Simulation summary

W2MoS4Se2 [Cm] was studied in PBE+D3(BJ), where its harmonic mean of the directional hole effective masses equals 0.700 m_0. Na3LiCu4O4 [Imm2] was studied in r2SCAN (remark: doubtful), where its harmonic mean of the directional hole effective masses equals 3.125 m_0. Within PW91, Sr2PbMgNb2O9 [P-3m1] (remark: doubtful) is found to have a harmonic mean of the directional hole effective masses of 1.453 m_0. Ti2N2ClBr [R3m] was studied in PBE+D3(BJ), where its harmonic mean of the directional hole effective masses equals 0.968 m_0. A freestanding sheet of Sn3TeSe5 was studied in PBEsol+D3(BJ), where its harmonic mean of the directional hole effective masses equals 0.375 m_0. ordered Sn0.5Ge0.5Se [P21/m] was studied in rev-vdW-DF2, where its harmonic mean of the directional hole effective masses equals 0.234 m_0. Within r2SCAN, ordered In0.25Ga0.5Al0.25Sb0.5As0.5 [Cm] is found to have a harmonic mean of the directional hole effective masses of 0.093 m_0 and an energy relative to the composition-weighted average of InGa2AlSb4 and InGa2AlAs4 in their Cm forms of 14.64 meV per atom. ZrGe2Si3N8 [C2/m] was studied in AM05 (remark: doubtful), where its harmonic mean of the directional hole effective masses equals 0.888 m_0. Bi2Sb2TeS5 [Cm] was studied in PBE+D3(BJ), where its harmonic mean of the directional hole effective masses equals 0.602 m_0 and its energy relative to the composition-weighted average of BiSbTe3 and BiSbS3 in their R3m forms equals -8.447 meV per atom. magnesium metagermanate (MgGeO3) [C2/m] was studied in RPBE, where its harmonic mean of the directional hole effective masses equals 3.193 m_0. ordered TlAl0.5In0.5Se2 [I-42m] was studied in PW91, where its harmonic mean of the directional hole effective masses equals 0.473 m_0. Within RPBE, PbCdSe2 [R-3m] is found to have a harmonic mean of the directional hole effective masses of 0.421 m_0. A freestanding sheet of SnZrF6 (tin zirconium fluoride) [P2/c] (1-layer slab) was studied in rev-vdW-DF2, where its harmonic mean of the directional hole effective masses equals 3.740 m_0. SnPb2Mg3Se6 (tin lead magnesium selenide) [C2/m] was studied in PBE, where its harmonic mean of the directional hole effective masses equals 0.245 m_0, its modulus of rigidity (Hill average) equals 28.30 GPa, its E_VRH equals 72.22 GPa, its maximum zone-centre phonon frequency ω_max of the modelled cell equals 214.7 cm^-1, its energy relative to the composition-weighted average of PbMgSe2 and SnMgSe2 in their R-3m forms equals 0.615 meV per atom and its Poisson's ratio (Voigt–Reuss–Hill average) equals 0.276. HfZrSn2O8 [P-1] was studied in rSCAN, where its harmonic mean of the directional hole effective masses equals 1.701 m_0. InGa3Al2P6 (indium gallium aluminum phosphide) [C2] was studied in PBEsol, where its harmonic mean of the directional hole effective masses equals 0.248 m_0, its modulus of rigidity (Hill average) equals 46.07 GPa, its E_VRH equals 116.4 GPa, its Poisson's ratio (Voigt–Reuss–Hill average) equals 0.264, its theoretical Vickers hardness (H_v, empirical model) equals 6.957 GPa and its isotropic aggregate V_P equals 6.220 km/s.